First-principles data

Crystal  Space group  Case  Theory  Remark  Result  experiment
Br1 N1 Na4  P-6m2, #187  lattice parameters set to Na4NCl values  PBE0  -  calculated minimum direct band gap 0.653 eV  -
Ge3 O8 Zr1  P-4m2, #115  -  DFT (PBE)  -  average electron effective mass 0.23 m0  -
Pb2NbSnO6  P4/mmm  -  MACE-MPA-0 (machine-learned potential)  without LO-TO splitting  highest phonon wavenumber at q = 0 (without LO–TO splitting) 587 1/cm  -
Na4MgTe2Cl2  I4/mmm  -  DFT (PBE)  -  atomic volume 26.4 A^3/atom  -
In2GeSiO7  Cm  -3% uniaxial strain along [100]  HSE06@PBE  -  calculated minimum direct band gap 4.414 eV  -
CsMgI3  P63/mmc  -  MACE-MPA-0 (machine-learned potential)  -  atomic volume 43.1 A^3/atom  -
1T-HfS2  P-3m1  +3% biaxial strain in the (0001) plane  PBE+D3(BJ)  -  lowest optical phonon frequency at Γ (imaginary shown as negative) 143.1 1/cm; mean clamped-ion dielectric constant 8.340; zero-frequency electronic refractive index (directional average) 2.888  unstrained HfS2 (CdI2 type, P-3m1): electronic permittivity 6.2 (in the basal plane, 298 K, infrared reflectance); unstrained HfS2 (P-3m1): refractive index 2.49
ordered NaTa0.5Nb0.5O3  Fm-3m, #225  ε_[110] = +1%, uniaxial  MACE-MPA-0 (machine-learned potential)  -  atomic volume 12.8 A^3/atom  -